Computed values

amorphous In-Ga-Zn-O (In:Ga:Zn = 2:3:1), O atom (bonded to 4 In at 2.14 to 2.36 Å), defect-free quenched configuration #4 | r2SCAN meta-GGA (remark: such values missed their lab check; a learned potential made the glass; the sign means little, as η is near 1) | nuclear quadrupole coupling constant C_Q of ¹⁷O: 2.51 MHz | electric-field-gradient (EFG) asymmetry η: 0.95
amorphous In-Ga-Zn-O (In:Ga:Zn = 2:1:3), O atom (of a hydroxyl; neighbours Zn at 2.05 Å (which has 5 O), Zn at 2.06 Å (5 O), In at 2.21 Å (6 O); H at 0.985 Å; 0.98 Å from the defect) at interstitial H (charge -1; as a hydroxyl; nearest metals In at 2.3 Å, In at 2.5 Å, Zn at 2.5 Å, Zn at 2.6 Å and Zn at 2.7 Å) | HSE06 on r2SCAN geometries (remark: such values missed their lab check; a learned potential made the glass; metals trap two of the electrons, and in HSE06 such forms are almost never as stable as charge +1) | nuclear quadrupole coupling constant C_Q of ¹⁷O: -5.40 MHz | electric-field-gradient (EFG) asymmetry η: 0.17
amorphous In-Zn-O with In:Zn = 1:1, O atom (neighbours Zn at 1.99 Å (which has 4 O), In at 2.13 Å (5 O), In at 2.14 Å (5 O), In at 2.15 Å (5 O); 2.81 Å from the defect) at an O vacancy (charge +2; the missing O was bonded to 3 In and 1 Zn; nearest metals In at 2.0 Å, Zn at 2.2 Å, In at 2.4 Å, In at 2.5 Å and In at 3.5 Å) | r2SCAN meta-GGA (remark: such values missed their lab check; a learned potential made the glass) | nuclear quadrupole coupling constant C_Q of ¹⁷O: 1.44 MHz | electric-field-gradient (EFG) asymmetry η: 0.61
amorphous In-Ga-O with In:Ga = 1:1, O atom (bonded to 2 In and 2 Ga; 3.72 Å from the defect) at an O vacancy with one H 3.4 Å away (charge -1; as H on metal; the missing O was bonded to 3 In and 1 Ga; the metals nearest to the vacant site are In at 1.5 Å, In at 2.0 Å, Ga at 2.2 Å, In at 3.3 Å and Ga at 3.6 Å) | HSE06 on r2SCAN geometries (remark: such values missed their lab check; a learned potential made the glass; metals trap two of the electrons, and in HSE06 such forms are almost never as stable as charge +1) | nuclear quadrupole coupling constant C_Q of ¹⁷O: 2.73 MHz
amorphous In-Zn oxide (In:Zn = 1:3), O atom (bonded to 1 In and 3 Zn; 3.84 Å from the defect) at an O vacancy with one H 3.4 Å away (charge -1; as H on metal; the missing O was bonded to 4 Zn; the metals nearest to the vacant site are In at 1.8 Å, Zn at 1.9 Å, Zn at 1.9 Å, Zn at 2.7 Å and Zn at 3.1 Å) | r2SCAN meta-GGA (remark: such values missed their lab check; a learned potential made the glass; it may ionize in a larger cell; metals trap two of the electrons, and in HSE06 such forms are almost never as stable as charge +1) | nuclear quadrupole coupling constant C_Q of ¹⁷O: 3.02 MHz | electric-field-gradient (EFG) asymmetry η: 0.10
amorphous InGaZnO4 (cooled at 270 K/ps), O atom (bonded to 2 Ga and 1 Zn; 3.34 Å from the defect) at an O vacancy with one H 2.3 Å away (charge -1; as H on metal; the missing O was bonded to 2 In and 2 Zn; the metals nearest to the vacant site are Zn at 1.6 Å, In at 1.8 Å, Zn at 1.9 Å, In at 2.3 Å and Ga at 3.4 Å) | r2SCAN meta-GGA (remark: such values missed their lab check; a learned potential made the glass; it may ionize in a larger cell; metals trap two of the electrons, and in HSE06 such forms are almost never as stable as charge +1) | nuclear quadrupole coupling constant C_Q of ¹⁷O: 5.57 MHz | electric-field-gradient (EFG) asymmetry η: 0.28
amorphous In-Ga-Zn-O (In:Ga:Zn = 1:2:1), O atom (bonded to 2 Ga and 1 Zn; 1.76 Å from the defect) at interstitial H (charge +1; as a hydroxyl; nearest metals Ga at 2.4 Å, Ga at 2.8 Å, Ga at 2.8 Å, Zn at 2.8 Å and Ga at 2.9 Å) | r2SCAN meta-GGA (remark: such values missed their lab check; a learned potential made the glass; includes a lasting rearrangement of the glass; the sign means little, as η is near 1) | nuclear quadrupole coupling constant C_Q of ¹⁷O: 3.72 MHz | electric-field-gradient (EFG) asymmetry η: 0.98
amorphous In-Ga-Zn oxide (In:Ga:Zn = 3:2:1), O atom (bonded to 1 In and 2 Ga; 2.72 Å from the defect) at an O vacancy holding one H (charge -1; as H on metal; the missing O was bonded to 2 In and 1 Ga; nearest metals In at 1.9 Å, In at 2.1 Å, Ga at 2.4 Å, Ga at 3.3 Å and Ga at 3.4 Å) | r2SCAN meta-GGA (remark: such values missed their lab check; a learned potential made the glass; it may ionize in a larger cell; metals trap two of the electrons, and in HSE06 such forms are almost never as stable as charge +1) | nuclear quadrupole coupling constant C_Q of ¹⁷O: 5.39 MHz | electric-field-gradient (EFG) asymmetry η: 0.41
amorphous In-Zn-O with In:Zn = 5:1, O atom (bonded to 4 In at 2.08 to 2.30 Å), defect-free quenched configuration #5 | HSE06 on r2SCAN geometries (remark: such values missed their lab check; a learned potential made the glass) | nuclear quadrupole coupling constant C_Q of ¹⁷O: 1.76 MHz
amorphous Ga-Zn-O with Ga:Zn = 1:2, O atom (bonded to 2 Ga and 2 Zn; 3.12 Å from the defect) at an O vacancy with one H 2.6 Å away (charge -1; as H on metal; the missing O was bonded to 4 Zn; the metals nearest to the vacant site are Zn at 1.5 Å, Zn at 1.6 Å, Zn at 1.8 Å, Zn at 2.1 Å and Zn at 3.5 Å) | HSE06 on r2SCAN geometries (remark: such values missed their lab check; a learned potential made the glass; metals trap two of the electrons, and in HSE06 such forms are almost never as stable as charge +1) | nuclear quadrupole coupling constant C_Q of ¹⁷O: 2.33 MHz
amorphous In-Ga-O with In:Ga = 1:2, O atom (bonded to 4 Ga at 1.87 to 2.22 Å), defect-free quenched configuration #7 | r2SCAN meta-GGA (remark: such values missed their lab check; a learned potential made the glass) | nuclear quadrupole coupling constant C_Q of ¹⁷O: 2.60 MHz | electric-field-gradient (EFG) asymmetry η: 0.29
amorphous In-Ga-Zn-O (In:Ga:Zn = 10:1:1), O atom (bonded to 4 In at 2.11 to 2.35 Å), defect-free quenched configuration #6 | r2SCAN meta-GGA (remark: such values missed their lab check; a learned potential made the glass) | nuclear quadrupole coupling constant C_Q of ¹⁷O: 3.32 MHz | electric-field-gradient (EFG) asymmetry η: 0.33
am-In2O3, O atom (bonded to 3 In; 3.70 Å from the defect) at an O vacancy holding one H (charge +1; as H on metal; the missing O was bonded to 4 In; nearest metals In at 2.3 Å, In at 2.4 Å, In at 2.5 Å, In at 2.6 Å and In at 3.5 Å) | r2SCAN meta-GGA (remark: such values missed their lab check; a learned potential made the glass) | nuclear quadrupole coupling constant C_Q of ¹⁷O: 4.67 MHz | electric-field-gradient (EFG) asymmetry η: 0.28
amorphous Ga-Zn oxide (Ga:Zn = 1:1), O atom (bonded to 1 Ga and 3 Zn; 3.48 Å from the defect) at an O vacancy (charge 0; the missing O was bonded to 2 Ga and 1 Zn; nearest metals Ga at 1.2 Å, Ga at 1.6 Å, Zn at 2.1 Å, Zn at 2.8 Å and Ga at 3.2 Å) | r2SCAN meta-GGA (remark: such values missed their lab check; a learned potential made the glass) | nuclear quadrupole coupling constant C_Q of ¹⁷O: 3.39 MHz | electric-field-gradient (EFG) asymmetry η: 0.48
amorphous Ga-Zn-O with Ga:Zn = 2:1, O atom (bonded to 2 Ga and 1 Zn; 3.29 Å from the defect) at an O vacancy holding two H (charge 0; as two H on metals; the missing O was bonded to 3 Ga; nearest metals Ga at 1.8 Å, Ga at 2.1 Å, Ga at 2.2 Å, Zn at 3.4 Å and Ga at 3.5 Å) | r2SCAN meta-GGA (remark: such values missed their lab check; a learned potential made the glass) | nuclear quadrupole coupling constant C_Q of ¹⁷O: 5.29 MHz | electric-field-gradient (EFG) asymmetry η: 0.49
amorphous In-Zn-O with In:Zn = 2:1, O atom (bonded to 1 In and 2 Zn; 3.24 Å from the defect) at an O vacancy with one H 4.4 Å away (charge -1; as H on metal; the missing O was bonded to 2 In and 2 Zn; the metals nearest to the vacant site are In at 1.8 Å, In at 2.0 Å, Zn at 2.2 Å, Zn at 3.2 Å and In at 3.5 Å) | LAK on r2SCAN geometries (remark: such values missed their lab check; a learned potential made the glass; the structure isn't a minimum in HSE06; it may ionize in a larger cell; metals trap two of the electrons, and in HSE06 such forms are almost never as stable as charge +1) | nuclear quadrupole coupling constant C_Q of ¹⁷O: 4.52 MHz
amorphous In-Zn oxide (In:Zn = 1:5), O atom (bonded to 2 In and 2 Zn; 3.03 Å from the defect) at interstitial H (charge -1; as a hydroxyl; nearest metals Zn at 2.3 Å, Zn at 2.3 Å, Zn at 2.5 Å, Zn at 2.5 Å and In at 2.6 Å) | LAK on r2SCAN geometries (remark: such values missed their lab check; a learned potential made the glass; it may ionize in a larger cell; metals trap two of the electrons, and in HSE06 such forms are almost never as stable as charge +1; the sign means little, as η is near 1) | nuclear quadrupole coupling constant C_Q of ¹⁷O: -1.44 MHz
amorphous In-Ga oxide (In:Ga = 2:1), O atom (bonded to 1 In and 2 Ga; 2.87 Å from the defect) at an O vacancy holding two H (charge 0; as two H on metals; the missing O was bonded to 1 In and 2 Ga; nearest metals Ga at 1.9 Å, Ga at 2.0 Å, In at 2.5 Å, In at 3.1 Å and In at 3.3 Å) | r2SCAN meta-GGA (remark: such values missed their lab check; a learned potential made the glass) | nuclear quadrupole coupling constant C_Q of ¹⁷O: 5.47 MHz | electric-field-gradient (EFG) asymmetry η: 0.42
amorphous In-Ga-Zn-O (In:Ga:Zn = 1:4:1), O atom (bonded to 2 Ga; 2.91 Å from the defect) at an O vacancy (charge 0; the missing O was bonded to 2 Ga and 1 Zn; nearest metals Ga at 1.5 Å, Ga at 1.6 Å, Zn at 2.7 Å, Ga at 3.0 Å and Ga at 3.5 Å) | HSE06 on r2SCAN geometries (remark: such values missed their lab check; a learned potential made the glass) | nuclear quadrupole coupling constant C_Q of ¹⁷O: -5.19 MHz
amorphous In-Ga-Zn-O (In:Ga:Zn = 5:1:3), O atom (bonded to 4 In at 2.09 to 2.29 Å) (the lower in coupling of 2 such), defect-free quenched configuration #6 | r2SCAN meta-GGA (remark: such values missed their lab check; a learned potential made the glass) | nuclear quadrupole coupling constant C_Q of ¹⁷O: 1.56 MHz | electric-field-gradient (EFG) asymmetry η: 0.43
amorphous In-Ga oxide (In:Ga = 1:5), O atom (bonded to 3 Ga; 3.66 Å from the defect) at an O vacancy (charge +2; the missing O was bonded to 1 In and 2 Ga; nearest metals Ga at 2.1 Å, In at 2.3 Å, Ga at 3.1 Å, Ga at 3.5 Å and In at 3.6 Å) | r2SCAN meta-GGA (remark: such values missed their lab check; a learned potential made the glass) | nuclear quadrupole coupling constant C_Q of ¹⁷O: -5.15 MHz | electric-field-gradient (EFG) asymmetry η: 0.71
amorphous Ga-Zn-O with Ga:Zn = 1:5, O atom (bonded to 1 Ga and 2 Zn; 3.00 Å from the defect) at interstitial H (charge -1; as H on metal; nearest metals Zn at 1.6 Å, Zn at 1.7 Å, Zn at 2.7 Å, Zn at 2.9 Å and Zn at 3.0 Å) | LAK on r2SCAN geometries (remark: such values missed their lab check; a learned potential made the glass; usually not the lowest form at this charge; includes a lasting rearrangement of the glass) | nuclear quadrupole coupling constant C_Q of ¹⁷O: 5.22 MHz
amorphous In-Ga-Zn-O (In:Ga:Zn = 2:1:2), O atom (bonded to 1 In, 1 Ga and 2 Zn; 3.07 Å from the defect) at interstitial H (charge -1; as a hydroxyl; nearest metals Zn at 2.5 Å, In at 2.7 Å, In at 2.8 Å, In at 3.0 Å and Zn at 3.1 Å) | HSE06 on r2SCAN geometries (remark: such values missed their lab check; a learned potential made the glass; metals trap two of the electrons, and in HSE06 such forms are almost never as stable as charge +1; includes a lasting rearrangement of the glass) | nuclear quadrupole coupling constant C_Q of ¹⁷O: 2.73 MHz
amorphous In-Ga-Zn-O (In:Ga:Zn = 5:1:6), O atom (bonded to 2 In and 2 Zn; to 1 In and 3 Zn without the defect; 2.81 Å from the defect) at an O vacancy (charge 0; the missing O was bonded to 1 In and 2 Zn; nearest metals In at 1.3 Å, Zn at 1.7 Å, Zn at 2.7 Å, Zn at 2.8 Å and Zn at 3.2 Å) | HSE06 on r2SCAN geometries (remark: such values missed their lab check; a learned potential made the glass; includes a lasting rearrangement of the glass) | nuclear quadrupole coupling constant C_Q of ¹⁷O: -1.49 MHz